[GGA-PBE] LaRu2Al2B in P4/mmm, Cu substituting for Ru, 1 in 8: density of states within about 0.4 eV of the Fermi level = 0.477 states/eV per atom
[GGA-PBE] NbSiC2 in P3m1, Ga-for-Si substitution (site 2 of 4), 8.33% Ga-doped (remark: doubtful: the average over energy may be far from the value at the Fermi level itself, and can even change the other way): density of states within about 0.4 eV of the Fermi level = 0.211 states/eV per atom
[GGA-PBE] HfTi2N3 (hafnium titanium nitride) in P-3m1, neutral vacancy on the N sublattice (next to 6 Ti), 24-atom simulation cell: density of states within about 0.4 eV of the Fermi level = 0.422 states/eV per atom
[LDA] Pd3PAs in Pmm2: density of states within about 0.4 eV of the Fermi level = 0.651 states/eV per atom